{"formula": "Zr6Al2BC", "sg": "Fm-3m", "case": "1 + 1 superlattice", "xc": "OFR2", "volume [Å³/atom]": 18.7}
{"formula": "PtMn4", "sg": "I4/m", "xc": "r2SCAN", "remark": "not the ground state; doubtful: two programs disagree under PBEsol", "mass density [g/cm³]": 12.00}